First-principles data

[the study of adsorption in HSE06+D4 (starting from r²SCAN+rVV10's structures)] Bi2GeTe4 (0001) (space group No. 166), slab: large: HSE06-D4 Ead of H = 1.26 eV
[the study of adsorption in HSE06+D4 (starting from r²SCAN+rVV10's structures)] TlHo3Te2 (103) (space group No. 71): HSE06-D4 Ead of H = -0.35 eV
[the study of adsorption in HSE06+D4 (starting from r²SCAN's structures)] ordered Hf0.5Zr0.5N (10-14) (space group No. 166): HSE06-D4 Ead of H = -0.42 eV
[the study of adsorption in HSE06+D4 (starting from r²SCAN's structures)] Hf2CuGe2 (space group C2/m), (001) surface: HSE06-D4 Ead of H = -0.616 eV
[the study of adsorption in HSE06+D4 (starting from r²SCAN's structures)] MgCd2O3 (01-12) (space group No. 164) (remark: at this coverage): HSE06-D4 Ead of H = -0.179 eV
[the study of adsorption in HSE06+D4 (starting from r²SCAN+rVV10's structures)] Sr2SnS4 (100) (space group No. 40), slab: large: HSE06-D4 Ead of H = 0.84 eV
[the study of adsorption in HSE06+D4 (starting from r²SCAN's structures)] YHfAs2 (10-14) (space group No. 166): HSE06-D4 Ead of H = 0.00 eV, HSE06-D4 Ead of S = -0.78 eV, HSE06+D4 adsorption energy difference (H minus S) = 0.78 eV
[the study of adsorption in HSE06+D4 (starting from r²SCAN's structures)] MgRh3 (111) (space group No. 221): HSE06-D4 Ead of H = -0.935 eV
[the study of adsorption in HSE06+D4 (starting from r²SCAN's structures)] ErCrO3 (121) (space group No. 62): HSE06-D4 Ead of H = -0.93 eV
[the study of adsorption in HSE06+D4 (starting from r²SCAN+rVV10's structures)] BiGeTe3 (0001) (space group No. 162) (remark: at this coverage): HSE06-D4 Ead of H = 1.38 eV
[the study of adsorption in HSE06+D4 (starting from r²SCAN's structures)] CaV3O6 (110) (space group No. 71): HSE06-D4 Ead of H = 0.81 eV
[the study of adsorption in HSE06+D4 (starting from r²SCAN's structures)] Zr5Pb3Ge (10-10) (space group No. 193): HSE06-D4 Ead of H = -1.18 eV, HSE06-D4 Ead of S = -3.44 eV, HSE06+D4 adsorption energy difference (H minus S) = 2.26 eV
[the study of adsorption in HSE06+D4 (starting from r²SCAN's structures)] pyrophanite (MnTiO3), (0001) surface: HSE06-D4 Ead of H = 0.84 eV
[the study of adsorption in HSE06+D4 (starting from r²SCAN's structures)] MgZnO2 (space group Pmc21), (010) surface (remark: at this coverage): HSE06-D4 Ead of H = 0.395 eV
[the study of adsorption in HSE06+D4 (starting from r²SCAN's structures)] CaCu5 (10-10) (space group No. 191): HSE06-D4 Ead of H = -0.39 eV
[the study of adsorption in HSE06+D4 (starting from r²SCAN+rVV10's structures)] ordered MgSe0.5S0.5 (112) (space group No. 115): HSE06-D4 Ead of H = 1.89 eV
[the study of adsorption in HSE06+D4 (starting from r²SCAN's structures)] auricupride (Cu3Au), (111) surface: HSE06-D4 Ead of H = -0.34 eV, HSE06-D4 Ead of S = -1.33 eV, HSE06+D4 adsorption energy difference (H minus S) = 0.99 eV
[the study of adsorption in HSE06+D4 (starting from r²SCAN's structures)] Sr4Zn3Ge (001) (space group No. 25): HSE06-D4 Ead of H = -0.71 eV, HSE06-D4 Ead of N = -0.89 eV, HSE06+D4 adsorption energy difference (H minus N) = 0.19 eV
[the study of adsorption in HSE06+D4 (starting from r²SCAN's structures)] Ca4RuO6 (11-20) (space group No. 167): HSE06-D4 Ead of H = -0.77 eV, NH3 adsorption energy (HSE06+D4) = -0.98 eV, difference in adsorption energies (H minus NH3) at the HSE06-D4 level = 0.20 eV
[the study of adsorption in HSE06+D4 (starting from r²SCAN+rVV10's structures)] CdBe4Te5 (1110) (space group No. 119) (remark: at this coverage): HSE06-D4 Ead of H = 1.27 eV
[the study of adsorption in HSE06+D4 (starting from r²SCAN's structures)] HfTi2C3 (10-12) (space group No. 164): HSE06-D4 Ead of H = -0.87 eV
[the study of adsorption in HSE06+D4 (starting from r²SCAN's structures)] Ti6AlSn (0001) (space group No. 187) (remark: on one of two sides that nearly tie): HSE06-D4 Ead of H = -1.66 eV
[the study of adsorption in HSE06+D4 (starting from r²SCAN's structures)] Cs2PtC2 (10-10) (space group No. 164): HSE06-D4 Ead of H = 0.44 eV
[the study of adsorption in HSE06+D4 (starting from r²SCAN's structures)] SrRh2Al3 (space group P6/mmm), (20-21) surface: HSE06-D4 Ead of H = -0.64 eV, HSE06-D4 Ead of S = -2.863 eV, HSE06+D4 adsorption energy difference (H minus S) = 2.22 eV
[the study of adsorption in HSE06+D4 (starting from r²SCAN's structures)] Ti3WC4 (01-18) (space group No. 166): HSE06-D4 Ead of H = -0.39 eV
[the study of adsorption in HSE06+D4 (starting from r²SCAN's structures)] Hf3CN2 (010) (space group No. 71): HSE06-D4 Ead of H = -0.35 eV, HSE06-D4 Ead of N = -0.10 eV, HSE06+D4 adsorption energy difference (H minus N) = -0.25 eV
[the study of adsorption in HSE06+D4 (starting from r²SCAN+rVV10's structures)] Ca5Al2Sb6 (041) (space group No. 55): HSE06-D4 Ead of H = -0.57 eV
[the study of adsorption in HSE06+D4 (starting from r²SCAN's structures)] BaCoO2 (0001) (space group No. 152): HSE06-D4 Ead of H = -0.36 eV
[the study of adsorption in HSE06+D4 (starting from r²SCAN's structures)] Mo5B3 (102) (space group No. 140): HSE06-D4 Ead of H = -1.24 eV
[the study of adsorption in HSE06+D4 (starting from r²SCAN+rVV10's structures)] Ba4Bi2O (110) (space group No. 107) (remark: at this coverage): HSE06-D4 Ead of H = 0.41 eV
[the study of adsorption in HSE06+D4 (starting from r²SCAN's structures)] Ir2ZnB2 (103) (space group No. 139): HSE06-D4 Ead of H = -0.60 eV, HSE06-D4 Ead of S = -1.83 eV, HSE06+D4 adsorption energy difference (H minus S) = 1.23 eV
[the study of adsorption in HSE06+D4 (starting from r²SCAN's structures)] Pr3NbO7 (101) (space group No. 63): HSE06-D4 Ead of H = 0.331 eV